Computed values

- 2H-AgGaO₂, ε_biax = -2.4% in the (0001) plane: GW (G₀W₀@PBE) calculated lowest direct bandgap 2.761 eV; vs measured: unstrained AgGaO2 (β, cristobalite structure, Pna21): band gap 2.18 eV
- Mg₇Se₂Te₅ in R3m: GGA-PBE hole conductivity effective mass (directional harmonic mean) 0.547 m₀
- Sc2ZnSn in P4/mmm: GGA-PBE atomic volume 20.7 Å³ per atom
- hexagonal BaVS₃: r2SCAN+rVV10 DOS within ~0.2 eV of EF 0.469 states/eV per atom, near-EF spin polarization 91.02 %, maximum spin magnetic moment on a single atom 1.123 μB
- Rh-Cu compound RhCu in Pmma, [010] axis strained uniaxially by +1.2%: GGA-PBEsol DOS within ~0.2 eV of EF 1.335 states/eV per atom, average vF 2.485 10⁵ m/s, near-EF spin polarization -10.52 %, maximum spin magnetic moment on a single atom 0.625 μB
- hafnium niobium oxide HfNb₃O₈ in Pmmm, ε_biax = -0.8% in the (001) plane: MACE-MPA-0 (machine-learned potential) elastic strain energy 2.117 meV per atom, direction-averaged in-plane stress σip (positive for tension) -3.451 GPa
- RbH₈ScN₄ in P4/n: GGA-PBE electron effective mass m* 0.47 m₀
- wurtzite AlP in P6₃mc, [11̄00] axis strained uniaxially by +2%: GFN1-xTB (tight binding) elastic strain energy 2.663 meV per atom, uniaxial normal stress (compression negative) 1.979 GPa